Calculated properties

compound, space group, functional, remark, formation enthalpy [eV per atom]
Al₂NiRu, P4/mmm, r2SCAN, doubtful: it includes the strain energy of another functional's geometry, -0.75